Calculated properties

r²SCAN run on amorphous multicomponent oxide with In, Ga and Zn cations in a mole ratio of 2:1:3, O atom (bonded to 1 Ga and 3 Zn; 2.81 Å from the defect) at an O vacancy (charge +2; the missing O was bonded to 1 In, 1 Ga and 2 Zn; nearest metals Zn at 1.8 Å, In at 2.1 Å, Zn at 2.5 Å, Ga at 2.7 Å and Zn at 3.1 Å) (remark: such values missed their lab check; a learned potential made the glass; includes a lasting rearrangement of the glass) finished: quadrupole coupling C_Q of ¹⁷O = 2.93 MHz, field-gradient asymmetry η = 0.89
r²SCAN run on amorphous InGaZnO4, O atom (bonded to 3 In; 3.17 Å from the defect) at an O vacancy (charge 0; the missing O was bonded to 2 In and 1 Ga; nearest metals Ga at 1.7 Å, In at 1.9 Å, In at 2.7 Å, In at 3.5 Å and In at 3.6 Å) (remark: such values missed their lab check; a learned potential made the glass) finished: quadrupole coupling C_Q of ¹⁷O = 5.46 MHz, field-gradient asymmetry η = 0.70